At the r2SCAN level, barium oxide (BaO2) (space group Pnnm, no. 58) shows a bulk modulus B of 71 GPa. Experiment gives BaO2 (I4/mmm) a bulk modulus of 105 GPa.
At the r²SCAN+rVV10 level, silver copper tantalum telluride (AgCu2TaTe4) (space group P-42m, no. 111) shows a bulk modulus B of 32 GPa.
At the r2SCAN level, aluminum titanium nitride (AlTi7N8) (space group Fm-3m, no. 225) shows a bulk modulus B of 293 GPa.
At the r²SCAN+rVV10 level, Zn6GaAlSb4Te5 (space group P21, no. 4) shows a bulk modulus B of 50 GPa.